Meep, on r2SCAN+rVV10 gives BaNiS2 in P4/nmm a wire-grid extinction ratio at 365 nm of 9.0 dB and a wire-grid transmittance at 365 nm of 78 %.
AMSET without the carriers' screening of phonons (r2SCAN's bands fitted to HSE06's, with spin-orbit coupling) predicts that Bi4CdSe7 in P-3m1 has a share of polar phonons in the pure crystal's scattering of electrons at 900 K of 93 %, a ratio of the best axis's peak power factor with electrons at 900 K by AMSET to the worst axis's at that doping of 1000, a peak power factor with electrons at 900 K by AMSET along the best axis of 4.6 μW/(cm K²), a conductivity with 10¹⁹ electrons per cm³ at 900 K by AMSET of 71 S/cm and a mobility with 10¹⁹ electrons per cm³ at 900 K by AMSET of 35 cm²/(V s).
r²SCAN predicts that the (114) surface of SrPd2Zn2 in I4/mmm has a work function of 3.5 eV.
AMSET without the carriers' screening of phonons (r2SCAN's bands fitted to HSE06's, with spin-orbit coupling) gives β-Zr<sub>2</sub>N<sub>2</sub>S a mobility of electrons at 600 K by AMSET of 48 cm²/(V s), a peak power factor with electrons at 600 K by AMSET of 9.7 μW/(cm K²), a Seebeck coefficient with 10¹⁹ electrons per cm³ at 600 K by AMSET of -300 μV/K, a peak figure of merit with electrons at 600 K for an assumed lattice of 0.42, a mobility of electrons at 600 K by AMSET along the second-best axis of 60 cm²/(V s) and a rate at which polar phonons scatter electrons in the pure crystal at 600 K of 84.7 per ps.
r²SCAN gives MgHfO3 in R-3 a volume of 11 Å³ per atom.
strained cells' levels (r2SCAN, without spin-orbit coupling) gives cristobalite-like GeSe2 in I-42d a holes' deformation potential of 2.1 eV.
r2SCAN with the gap of HSE06, with independent particles gives Cu3PS4 in Pmn21 a highest principal refractive index at 1550 nm of 2.85.
r²SCAN gives MoSi2-type Ti<sub>2</sub>Zn in I4/mmm a plasma energy in r2SCAN of 3.88 eV, a resistivity at 300 K of a square wire 8 nm wide in r2SCAN of 53.0 μΩ cm, a phonon-limited resistivity at 77 K by Ziman's formula of 6.54 μΩ cm, a Drude lifetime of the electrons at 300 K in r2SCAN of 7.1 fs, a rise of the phonon-limited resistivity with temperature at 300 K in r2SCAN of 0.372 % per K and a ratio of the highest to the lowest resistivity by direction in r2SCAN of 1.37.
derived from Eliashberg theory (on r2SCAN's linear response, with PBEsol's spin-orbit correction) predicts that tetragonal TaNb<sub>4</sub>C<sub>4</sub> in I4/m has a depairing current density without defects of 30 MA/cm².
HSE predicts that tetragonal AgCuAl<sub>2</sub>S<sub>4</sub> in I-42m has a highest vibration at Γ, without the longitudinal shift, in HSE06 of 461 cm⁻¹, a strength of the strongest infrared line in HSE06 of 1544 km/mol per formula unit, a strength per volume of all the infrared lines in HSE06 of 17.40 km/mol per Å³, a share of the strongest infrared line in the strength of all, in HSE06 of 56 % and a frequency of the strongest infrared line in HSE06 of 412 cm⁻¹.
r2SCAN+U predicts that monoclinic Ca<sub>2</sub>W<sub>3</sub>O<sub>8</sub> in Cm has a magnetic moment of 0.0 μB per atom.
r2SCAN+rVV10 predicts that Sc5Pt3 in P63/mcm has a density of 8.77 g/cm³, an energy above competing phases of 25 meV/atom, a cohesive energy of 6.00 eV/atom and a states at Fermi level of 0.91 per eV per atom.